Simulation summary

According to DFT-r2SCAN, the (001) facet of SiN2 [No. 205] (11.1 Å slab) has a freestanding-film absorptance A(589 nm) of 0.000 % and a freestanding-film absorptance A(193 nm) of 9.013 %.

According to GW (G0W0 from PBEsol), a 2D sheet of AlB3N2P2 [No. 8] (2 ML) has a freestanding-film absorptance A(589 nm) of 0.000 % and a freestanding-film absorptance A(193 nm) of 22.82 %.